| Crystal | Symmetry | Theory | Result |
|---|---|---|---|
| Fe4InTi5 | P4/mmm | r²SCAN | interband ε2 averaged over 800–2500 nm 32 |
| C2SiV4 | Cmcm | r²SCAN | partial DOS of V 3d states at EF per eV and V atom 0.85; partial DOS of Si 3p states at EF per eV and Si atom 0.071; partial DOS of C 2p states at EF per eV and C atom 0.051 |
| Na2Mn(CO3)(SO4) | P21/m | r²SCAN+U | max. atomic-sphere spin moment ms 4.22 μ_B |
| Ba5In6La | Immm | r²SCAN | average Bader charge of Ba 1.12 e; average Bader charge of La 1.23 e; average Bader charge of In -1.14 e |
| As2HLiSr3 | Pnma | r²SCAN | incompressibility 42 GPa |
| brannerite-type MgO6V2 | - | r²SCAN+rVV10 | rate of change of the band gap with pressure 62.3 meV/GPa; computed change in band gap per unit volumetric strain -1.74 eV; computed dE_g^dir/d ln V 0.09 eV; bulk modulus −V(∂P/∂V) 28.0 GPa |
| Ca2Ir3RuSi4 | P-4m2 | r²SCAN | shear modulus G 53.4 GPa; E 144 GPa; Poisson ratio (ν) 0.35; D_calc 8.62 g/cm3; bulk modulus −V(∂P/∂V) 160 GPa; universal anisotropy 0.13 |
| B2CrO6Zn | R-3 | r²SCAN+U | effective hole mass parallel to the ab plane 3.0 m0; effective hole mass along the crystallographic c axis 4.5 m0 |